Simulation summary

α-quartz SiO2 in P3221, Ge on Si's site next to Mg on Si's site, in its lowest form at each charge | DFT-r2SCAN (remark: depends on the cell's size; its two charges lie on unlike sites or axes; not checked against measurements) | shift per unit pressure of the (0/-1) defect level measured from the valence band edge, ET − EV -16 meV/GPa | d(EC − ET)/dp, 0/-1 level 109 meV/GPa
bixbyite In₂O₃ in Ia3̄, Ge(In)-N(O) pair, minimum-energy configuration at every charge state | DFT-HSE06 (remark: an unsure charge correction; its two charges lie on unlike sites or axes; not checked against measurements) | shift per unit pressure of the (+3/0) defect level measured from the valence band edge, ET − EV -28 meV/GPa | d(EC − ET)/dp, +3/0 level 65 meV/GPa